First-principles data

## Cu₂AuSbSe₄ [I-42m]
LAK results
remark: doubtful: it includes the strain energy of another functional's geometry
enthalpy of mixing ΔH_mix from the I-42m end members Cu₃SbSe₄ and Au₃SbSe₄: -0.483 meV atom⁻¹